Computed values

- a-SiO$_{2}$ (4.1 Si-CH$_{3}$/nm²), reaction RuO4 → RuO4 (which only trades O with the surface, and is left with no bond to it), 1.45 nm² cell, gas at 10 Pa: transition-state theory on optB88-vdW//r2SCAN+rVV10 (remark: r2SCAN+rVV10 missed its lab check on sticking probabilities; a lower path may exist; a lower, reacted state exists; a product has no bond to the surface, and might desorb; may include the release of crowding strain; one patch of a glass that a learned potential made; other bonds change too; the saddle may be that of another motion; the slab may have a lower form; with estimated vibrations) log₁₀ of the net reaction rate per surface site (s⁻¹) at 150 °C, side reactions ignored -22.1, log₁₀ of the net reaction rate per surface site (s⁻¹) at 250 °C, side reactions ignored -17.8, log₁₀ of the net reaction rate per surface site (s⁻¹) at 350 °C, side reactions ignored -14.9, log₁₀ of the net reaction rate per surface site (s⁻¹) at 450 °C, side reactions ignored -12.8
- Ru(0001) + (2×2)-O_hcp at θ = 1/4, reaction RuCp2 → Ru(C5H5)* + C5H5* (RuCp2 = bis(cyclopentadienyl)ruthenium), 1.01 nm² cell, gas at 10 Pa: transition-state theory on r2SCAN+rVV10 (remark: this method missed its lab check on sticking probabilities; the product can fall back, so it assumes a further step that takes 1 s; the saddle covers only part of the step; with estimated vibrations) log₁₀ of the net reaction rate per surface site (s⁻¹) at 150 °C, side reactions ignored 3.7, log₁₀ of the net reaction rate per surface site (s⁻¹) at 250 °C, side reactions ignored 2.6, log₁₀ of the net reaction rate per surface site (s⁻¹) at 350 °C, side reactions ignored 0.2, log₁₀ of the net reaction rate per surface site (s⁻¹) at 450 °C, side reactions ignored -1.6
- bare W(110), reaction Hf(NMe2)4 → Hf(NMe2)3* + NMe2* (Hf(NMe2)4 = tetrakis(dimethylamido)hafnium) at a full inhibitor layer of ethanethiol (bound by EtSH → C2H5S* + ½ H2; 6.1 per nm²), less one molecule per cell,, 1.48 nm² cell, gas at 10 Pa: transition-state theory on rev-vdW-DF2//r2SCAN+rVV10 (remark: not checked against measurements; an unconfirmed saddle; the product can fall back, so it assumes a further step that takes 1 s; with estimated vibrations) log₁₀ of the net reaction rate per surface site (s⁻¹) at 150 °C, side reactions ignored -29.1, log₁₀ of the net reaction rate per surface site (s⁻¹) at 250 °C, side reactions ignored -27.3, log₁₀ of the net reaction rate per surface site (s⁻¹) at 350 °C, side reactions ignored -26.1
- amorphous HfO$_{2}$ with 6.7 OH/nm², reaction O-H* + Hf(MeCp)2Me(OMe) → O-Hf(MeCp)2Me* + MeOH (Hf(MeCp)2Me(OMe) = methoxo(methyl)bis(methylcyclopentadienyl)hafnium) at a full inhibitor layer of acetylacetone (enol) (bound by Hacac + OH* → C5H7O2* + H2O; 3.3 per nm²), 1.19 nm² cell, gas at 10 Pa: transition-state theory on HSE06-D3(BJ)//r2SCAN+rVV10 (remark: not checked against measurements; a higher saddle may lie on the way; a lower path may exist; a spectator ligand has slipped on or left its metal; a surface atom is drawn up, over an unknown barrier; an unconfirmed saddle; one patch of a glass that a learned potential made; with estimated vibrations) log₁₀ of the net reaction rate per surface site (s⁻¹) at 150 °C, side reactions ignored -34.8, log₁₀ of the net reaction rate per surface site (s⁻¹) at 250 °C, side reactions ignored -29.0, log₁₀ of the net reaction rate per surface site (s⁻¹) at 350 °C, side reactions ignored -25.0
- clean (100) surface of TiN, reaction RuCp2 → C10H9Ru* + H* (by C-H scission, with the H going to the surface's N; RuCp2 = bis(cyclopentadienyl)ruthenium) at a full inhibitor layer of aniline (bound by aniline → C6H6N* + ½ H2; 4.5 per nm²), less one molecule per cell,, 1.78 nm² cell, gas at 10 Pa: transition-state theory on rev-vdW-DF2//r2SCAN+rVV10 (remark: not checked against measurements; the product can fall back, so it assumes a further step that takes 1 s; with estimated vibrations) log₁₀ of the net reaction rate per surface site (s⁻¹) at 150 °C, side reactions ignored -26.9, log₁₀ of the net reaction rate per surface site (s⁻¹) at 250 °C, side reactions ignored -23.8, log₁₀ of the net reaction rate per surface site (s⁻¹) at 350 °C, side reactions ignored -21.9
- a-Si$_{3}$N$_{4}$ slab terminated by NH$_{2}$ (4.3 nm⁻²) and NH (4.3 nm⁻²), reaction [CHO2]* + Mo(CO)6 → [CHO2]Mo(CO)5* + CO at a full inhibitor layer of HCOOH (bound by HCOOH + NH2* → CHO2* + NH3; 4.3 per nm²), less one molecule per cell,, 1.16 nm² cell, gas at 10 Pa: transition-state theory on ωB97M-V//r2SCAN+rVV10 (remark: not checked against measurements; its edge-sharing tetrahedra may be unusually reactive; one patch of a glass that a learned potential made; the slab has a lower form; with estimated vibrations) log₁₀ of the net reaction rate per surface site (s⁻¹) at 150 °C, side reactions ignored -6.7, log₁₀ of the net reaction rate per surface site (s⁻¹) at 250 °C, side reactions ignored -5.3, log₁₀ of the net reaction rate per surface site (s⁻¹) at 350 °C, side reactions ignored -4.3
- amorphous Ta2O5 with 4.7 OH per nm², carrying the product of O-H* + Ru(EtCp)2 → O-Ru(EtCp)* + EtCpH, reaction Ru(EtCp)* + H2 → RuH(EtCp)* + H* (with that H on an atom that held the fragment), 1.27 nm² cell, gas at 10 Pa: transition-state theory on rev-vdW-DF2//r2SCAN+rVV10 (remark: not checked against measurements; one patch of a glass that a learned potential made; the adsorbed molecule has a nearly broken bond; the product can fall back, so it assumes a further step that takes 1 s; the slab has a lower form) log₁₀ of the net reaction rate per surface site (s⁻¹) at 150 °C, side reactions ignored -15.5, log₁₀ of the net reaction rate per surface site (s⁻¹) at 250 °C, side reactions ignored -14.6, log₁₀ of the net reaction rate per surface site (s⁻¹) at 350 °C, side reactions ignored -14.0, log₁₀ of the net reaction rate per surface site (s⁻¹) at 450 °C, side reactions ignored -13.5
- amorphous TiO$_{2}$ with 4.1 OH/nm², reaction C5H7O2* + H2 → Hacac + H* at a full inhibitor layer of acetylacetone (enol) (bound by Hacac + OH* → C5H7O2* + H2O; 2.0 per nm²), 1.46 nm² cell, gas at 10 Pa: transition-state theory on r2SCAN+rVV10 (remark: this method missed its lab check on layers' densities and losses; one patch of a glass that a learned potential made; the loss may only thin the layer) log₁₀ of the net reaction rate per surface site (s⁻¹) at 150 °C, side reactions ignored -19.3, log₁₀ of the net reaction rate per surface site (s⁻¹) at 250 °C, side reactions ignored -14.1, log₁₀ of the net reaction rate per surface site (s⁻¹) at 350 °C, side reactions ignored -10.7, log₁₀ of the net reaction rate per surface site (s⁻¹) at 450 °C, side reactions ignored -8.3
- amorphous Al$_{2}$O$_{3}$ with 7.2 OH/nm², reaction PCl3 → PCl2* + Cl*, 1.11 nm² cell, gas at 10 Pa: transition-state theory on HSE06-D3(BJ)//r2SCAN+rVV10 (remark: r2SCAN+rVV10 missed its lab check on sticking probabilities; a lower path may exist; includes a surface proton's move; one patch of a glass that a learned potential made; other bonds change too; the product can fall back, so it assumes a further step that takes 1 s; the slab has a lower form; with estimated vibrations) log₁₀ of the net reaction rate per surface site (s⁻¹) at 150 °C, side reactions ignored -6.3, log₁₀ of the net reaction rate per surface site (s⁻¹) at 250 °C, side reactions ignored -5.2, log₁₀ of the net reaction rate per surface site (s⁻¹) at 350 °C, side reactions ignored -4.7, log₁₀ of the net reaction rate per surface site (s⁻¹) at 450 °C, side reactions ignored -5.3
- clean Mo(110) surface, reaction GaCl3 → GaCl2* + Cl* at a full inhibitor layer of (dimethylamino)trimethylsilane (bound by SiMe3(NMe2) → SiC5H14N* + ½ H2; 2.0 per nm²), less one molecule per cell,, 1.54 nm² cell, gas at 10 Pa: transition-state theory on r2SCAN+rVV10 (remark: not checked against measurements; an upper limit; other bonds change too; with estimated vibrations) log₁₀ of the net reaction rate per surface site (s⁻¹) at 150 °C, side reactions ignored 4.3, log₁₀ of the net reaction rate per surface site (s⁻¹) at 250 °C, side reactions ignored 4.2, log₁₀ of the net reaction rate per surface site (s⁻¹) at 350 °C, side reactions ignored 4.2
- Cu$_{2}$O(100) slab with 5.6 bridge-bonded OH per nm² (native Cu oxide model), reaction Mo(NMe2)4 → Mo(NMe2)3* + NMe2* (with further changes of bonds; Mo(NMe2)4 = tetrakis(dimethylamido)molybdenum), 1.43 nm² cell, gas at 10 Pa: transition-state theory on r2SCAN+rVV10 (remark: this method missed its lab check on sticking probabilities; a lower path may exist; its electronic state is in doubt; other bonds change too; the product can fall back, so it assumes a further step that takes 1 s; with estimated vibrations) log₁₀ of the net reaction rate per surface site (s⁻¹) at 150 °C, side reactions ignored 0.6, log₁₀ of the net reaction rate per surface site (s⁻¹) at 250 °C, side reactions ignored -1.3, log₁₀ of the net reaction rate per surface site (s⁻¹) at 350 °C, side reactions ignored -3.7, log₁₀ of the net reaction rate per surface site (s⁻¹) at 450 °C, side reactions ignored -5.5
- AlN(0001) with 3/4 ML NH$_{2}$ and 1/4 ML NH$_{3}$ on the top-layer Al atoms, reaction NH2* + aniline → NHPh* + NH3, 1.00 nm² cell, gas at 10 Pa: transition-state theory on ωB97M-V//r2SCAN+rVV10 (remark: r2SCAN+rVV10 missed its lab check on sticking probabilities; a higher saddle may lie on the way; other bonds change too; the polar slab has an unscreened field; the saddle may be that of another motion) log₁₀ of the net reaction rate per surface site (s⁻¹) at 150 °C, side reactions ignored -15.1, log₁₀ of the net reaction rate per surface site (s⁻¹) at 250 °C, side reactions ignored -12.4, log₁₀ of the net reaction rate per surface site (s⁻¹) at 350 °C, side reactions ignored -10.4, log₁₀ of the net reaction rate per surface site (s⁻¹) at 450 °C, side reactions ignored -9.0
- clean Cu(111) surface, reaction HfI4 → HfI3* + I* at a full inhibitor layer of butanethiol (bound by BuSH → C4H9S* + ½ H2; 6.1 per nm²), 1.48 nm² cell, gas at 10 Pa: transition-state theory on optB88-vdW//r2SCAN+rVV10 (remark: not checked against measurements; a higher saddle may lie on the way; a product has no bond to the surface, and might desorb; an inhibitor lifts off the surface, over an unknown barrier; an unconfirmed saddle; includes a rearrangement of the surface; the inhibitors move aside, over an unknown barrier; with estimated vibrations) log₁₀ of the net reaction rate per surface site (s⁻¹) at 150 °C, side reactions ignored -18.8, log₁₀ of the net reaction rate per surface site (s⁻¹) at 250 °C, side reactions ignored -15.5, log₁₀ of the net reaction rate per surface site (s⁻¹) at 350 °C, side reactions ignored -13.2
- amorphous WO$_{3}$ slab with a surface OH density of 4.1 per nm², modeling the native oxide on tungsten, reaction O-H* + MoO2Br2 → O-MoOBr2(OH)*, 1.46 nm² cell, gas at 10 Pa: transition-state theory on rev-vdW-DF2//r2SCAN+rVV10 (remark: this method missed its lab check on sticking probabilities; a lower path may exist; includes a surface proton's move; one patch of a glass that a learned potential made; the product can fall back, so it assumes a further step that takes 1 s; with estimated vibrations) log₁₀ of the net reaction rate per surface site (s⁻¹) at 150 °C, side reactions ignored -8.4, log₁₀ of the net reaction rate per surface site (s⁻¹) at 250 °C, side reactions ignored -9.5, log₁₀ of the net reaction rate per surface site (s⁻¹) at 350 °C, side reactions ignored -10.3, log₁₀ of the net reaction rate per surface site (s⁻¹) at 450 °C, side reactions ignored -10.8